- model native oxide of Cu: Cu2O(100), bridging OH coverage 5.6 per nm², reaction RuCpEt(CO)2 → Ru(C5H5)(CO)2* + Et* (RuCpEt(CO)2 = dicarbonyl(cyclopentadienyl)(ethyl)ruthenium), 1.43 nm² periodic slab model: optB88-vdW//r²SCAN+rVV10 (remark: not checked against measurements; the path runs on past a lower product) reaction energy from the separated reactants to the adsorbed products 0.41 eV
- additional rhodium atom in the amorphous Si3N4 matrix, q = +3, E_F = E_g/2 above the VBM, average of the lowest-energy sites of all cells: DD-PBE0 on r²SCAN geometries (remark: not checked against measurements; a learned potential made the glass; charge or spin leaves the guest in some cells; an electronic state is unsure; the guest binds to a flaw of the glass in some cells) E_sol vs. isolated Rh atom 0.21 eV
- aqueous conversion of [WO3F(OH)]²⁻ (distorted trigonal bipyramidal, singlet) to [WO3F(OH)(H2O)]²⁻ (octahedral, singlet), liquid water as the balancing species: PBE0-D3(BJ)/SMD//B3LYP-D4 with no outer waters (remark: not checked against measurements) standard Gibbs free energy change at 25 °C 25.1 kJ mol⁻¹
- monoclinic zirconia (#14), carbon at an interstitial site (C(i)), charge +1, spin 1/2, about C1 symmetry, nucleus: Zr with 7 O at 2.07 to 2.37 Å and 1 C at 2.34 Å, 2.34 Å from the atom with the most spin: HSE06 (remark: this charge is never the stable one) quadrupole interaction constant eQV_zz/h for zirconium-91 17.8 MHz, electric field gradient asymmetry parameter 0.72, N↑ − N↓ in the atom's Voronoi cell -0.006 electrons, N_s↑ − N_s↓ in the atom's PAW sphere -0.002 electrons, integrated d spin density inside the atomic PAW sphere -0.005 electrons